First-principles data

ωB97M-V//PBE0-D3(BJ) predicts that the gas-phase reaction Rh(C2H4)2Cp → Rh(C2H4)Cp + C2H4 (remark: not checked against measurements) has an enthalpy of reaction at 298 K of 158.1 kJ mol⁻¹. ωB97M-V//ωB97X-D3(BJ) gives the reaction of Zn(C2H5)2 with HCOOH to form Zn(C2H5)(HCOO) and C2H6 in the gas phase a ΔH_rxn at 298 K of -135.4 kJ mol⁻¹, a ΔG_rxn (100 °C, 1 bar) of -127.1 kJ mol⁻¹, a ΔG_rxn (200 °C, 1 bar) of -124.8 kJ mol⁻¹, a ΔG_rxn (300 °C, 1 bar) of -122.3 kJ mol⁻¹ and a ΔG_rxn (400 °C, 1 bar) of -119.8 kJ mol⁻¹. PW6B95-D3(BJ)//ωB97X-D3(BJ) gives the gas-phase reaction Hf(CH3O)3Cp + B(OH)(OSiH3)2 → Hf(OB(OSiH3)2)(CH3O)3 + CpH (second reactant: a molecular model of boron's hydroxyl; surface modeled: silica) (remark: not checked against measurements) a ΔH_rxn at 298 K of 1.6 kJ mol⁻¹. r²SCAN+rVV10//PBE0-D3(BJ) gives the gas-phase reaction Al(C2H5)2(hfac) → Al(C2H5)2 + hfac (hfac: hexafluoroacetylacetonate) (remark: not checked against measurements) an enthalpy of reaction at 298 K of 577.5 kJ mol⁻¹. ωB97M(2)//PBE0-D3(BJ) predicts that the gas-phase reaction TaCl5 + H2 → TaHCl4 + HCl (remark: not checked against measurements) has an enthalpy of reaction at 298 K of 109.1 kJ mol⁻¹. ωB97M(2)//PBE0-D3(BJ) gives the gas-phase reaction Mg(NMe2)2 → MgH(NMe2) + MeN=CH2 (remark: not checked against measurements) an enthalpy of reaction at 298 K of 129.9 kJ mol⁻¹. ωB97M-V//PBE0-D3(BJ) predicts that the gas-phase reaction SnMe3(NHiPr) → SnHMe3 + HN=CMe2 (remark: not checked against measurements) has an enthalpy of reaction at 298 K of 77.2 kJ mol⁻¹, a reaction free energy at 298 K and 1 bar of 28 kJ mol⁻¹, a reaction free energy at 500 K and 1 bar of -8 kJ mol⁻¹ and a reaction free energy at 700 K and 1 bar of -44 kJ mol⁻¹. ωB97M-V//PBE0-D3(BJ) predicts that the gas-phase reaction GeH3(OEt) → GeH3(OH) + C2H4 (remark: not checked against measurements) has an enthalpy of reaction at 298 K of 58.4 kJ mol⁻¹, a reaction free energy at 298 K and 1 bar of 12 kJ mol⁻¹, a reaction free energy at 500 K and 1 bar of -21 kJ mol⁻¹ and a reaction free energy at 700 K and 1 bar of -54 kJ mol⁻¹. ωB97M-V//PBE0-D3(BJ) predicts that the gas-phase reaction CH3CH(CH3)OH → CH3C(CH3)OH + H (remark: not checked against measurements) has an enthalpy of reaction at 298 K of 389.1 kJ mol⁻¹. PBE0-D3(BJ)//ωB97X-D3(BJ) gives the gas-phase abstraction RhCl(CO)2 + H → Rh(CO)2 + HCl (remark: the same calculation in ωB97M-V missed its lab check on transition metals' reaction enthalpies) a ΔH_rxn at 298 K of -59.8 kJ mol⁻¹. optB88-vdW//PBE0-D3(BJ) predicts that the gas-phase reaction Al(hfac)Cl2 → AlCl2 + hfac (hfac: hexafluoroacetylacetonate) (remark: not checked against measurements) has an enthalpy of reaction at 298 K of 548.7 kJ mol⁻¹. PBE0-D3(BJ) predicts that the gas-phase reaction HfCl3(NiPr2) → HfHCl3 + iPrN=CMe2 (remark: not checked against measurements) has an enthalpy of reaction at 298 K of 218.5 kJ mol⁻¹ and a molar reaction entropy Δ_rS_m at 298 K and 1 bar of 197 J/(mol K).